First-principles data

compound; case; functional; remark; result
Ru diffusion along the coincidence interface of Rh(111) with Ti-terminated TiN(111); matched at 16:13 surface cells, rotated by 13.9°, TiN strained by -0.4% and -0.4%; RPBE; "the same calculation in r2SCAN missed its lab check; an idealized interface; metastable, as the host can rebuild around the defect"; "Ru_Rh–V_Rh pair migration barrier along [-101] 2.04 eV; Ru_Rh–V_Rh pair migration barrier along [1-21] 2.04 eV"
diffusion of Ru along the Σ9 (221)[1-10] symmetric tilt grain boundary of fcc Rh; -; DFT-r2SCAN; this method missed its lab check; "Ru_Rh–V_Rh pair migration barrier along [1-10] 1.01 eV; Ru_Rh–V_Rh pair migration barrier along [11-4] 1.01 eV; Em(Ru_i) along [1-10], interstitial or interstitialcy 1.01 eV; Em(Ru_i) along [11-4], interstitial or interstitialcy 1.35 eV"